Compound & Symmetry & Theory & Volume [Å³ per atom] \\
\hline
Mn3NbO8 & P2 & HSE06 & 9.9 \\
Pb2YAgTe4 & Cmmm & r2SCAN+rVV10 & 31.6 \\
Cs4Mg7Sb14 & P23 & r2SCAN+rVV10 & 35.0 \\
ZrNb7 & R-3m & r2SCAN & 18.6 \\
CaSn4Se5 & I4/m & r2SCAN+rVV10 & 26.8 \\
Na3F2 & R-3m & r2SCAN & 16.3 \\
La2YMg2 & R-3m & r2SCAN & 31.3 \\
NaBa4Be2Ti2B6O18Cl3 & P42nm & PBEsol & 14.3 \\
Ga2Si2O7 & P21/c & HSE06 & 11.0 \\
K2BaAs6 & Pa-3 & HSE06 & 31.4 \\
InS2 & R3m & rev-vdW-DF2 & 21.6 \\
Y6Ni2Rh & Immm & r2SCAN & 23.9 \\
Sc8Co7Rh & Pm-3m & r2SCAN & 15.6 \\
Sr2InO(OH)3 & R3m & r2SCAN & 15.3 \\
MgRhIn & Fdd2 & r2SCAN & 17.1 \\
Dy6TeO12 & R-3 & r2SCAN & 13.5 \\